| formula | symmetry | system | method | remark | result | measured |
|---|---|---|---|---|---|---|
| BiTeS3 | P21/m | - | r2SCAN, intrinsic part, bands filled at 300 K | - | r²SCAN intrinsic SHC for a spin current polarized along its flow direction 165 ħ/e S/cm; spin Hall conductivity σSH from the r2SCAN meta-GGA 11 ħ/e S/cm | - |
| Sn4TcTi | I4/mcm | - | r2SCAN | - | formation energy -0.18 eV per atom | - |
| Ca4MnO5 | C2/m | - | HSE06 | - | computed minimum direct band gap 4.38 eV | - |
| Ga2Co3Ti | P-3m1 | - | r2SCAN | - | bulk elastic modulus 176 GPa | - |
| AlCa3As3 | Pnma | - | r2SCAN, from the elastic constants | - | compressional wave speed in the polycrystal 5.12 km/s; S-wave velocity VS of the polycrystalline aggregate 3.03 km/s; Debye temperature (TD) derived from the elastic tensor 343 K | - |
| WTa7 | R-3m | - | r2SCAN+rVV10 | - | bulk elastic modulus 217 GPa | - |
| Al2MoTi3 | P-3m1 | - | phonons alone in r2SCAN, at 300 K | - | electron mean free path λ at 300 K (r2SCAN) 8.5 nm | - |
| RhNbGe | Pnma | - | r2SCAN | - | volume 15.4 Å^3/atom | - |
| GaN | - | wavelength: 589 | HSE06 with independent particles, at long wavelengths | - | HSE06 independent-particle refractive index in the long-wavelength limit 2.17; Δn(ω→0) (IPA on HSE06 bands) 0.024 | refractive index = 2.35 (wurtzite, at 1000 nm) |
| AgSr | Pnma | - | r2SCAN | - | line resistivity at 8 nm linewidth and 300 K (square cross-section, r2SCAN with any spin-orbit coupling correction) 28.5 micro-ohm cm; electron transport relaxation time τtr at 300 K (Drude model, r2SCAN, incl. any SOC correction) 21.0 fs; electrical resistivity due to phonon scattering at 77 K in the Ziman approximation, using r2SCAN with any correction for spin-orbit interaction 4.17 micro-ohm cm; bare plasma frequency from the r2SCAN functional, after any correction for spin-orbit effects 3.49 eV; temperature coefficient of the phonon-limited resistivity at 300 K (r2SCAN, with any spin-orbit correction) 0.341 % per K; maximum-to-minimum directional resistivity ratio from r2SCAN with any spin-orbit coupling correction 1.83 | - |
| TiVP2O8 | C2/m | element: V | PBEsol+U+V | - | average Hubbard interaction ⟨U⟩ by the linear-response (LR) method 6.31 eV; average intersite interaction V with the ligands from linear-response theory 1.23 eV; d character of the VBM (PBEsol+U+V) 41 % | - |
| ordered Cs1.5Na0.5S | P21/m | - | r2SCAN+rVV10 | - | magnetization M 0.00 Bohr magnetons per atom | - |
| (031) ZnLa3O surface | Imma | - | r2SCAN | perhaps lowered by a distortion | surface energy σ 0.91 J/m^2 | - |
| Mg3NiO4 | Pm-3m | - | Meep, on r2SCAN+U with the gap of HSE06 | - | WGP ER (λ = 248 nm) 0.2 dB; WGP transmission T (λ = 248 nm) 100 % | - |
| (310) ordered GaSb0.25As0.75 surface | P-43m | - | r2SCAN+rVV10 | - | surface energy σ 0.90 J/m^2 | - |
| ZrOTe | P4/nmm | carriers: holes | HSE06 | - | minimum effective mass of holes over all directions (HSE06 w/o SOC) 0.32 m0; non-SOC HSE06 hole mass in the direction of largest mass 1.41 m0; assured m*_DOS,h (HSE06, no SOC) 2.63 m0; non-SOC HSE06 hole complexity factor 15.1; assured hole Fermi surface complexity factor (HSE06, without SOC) 15.1; non-SOC HSE06 minimum direct energy separation between VB and VB−1 near the valence band top 0.00 eV | - |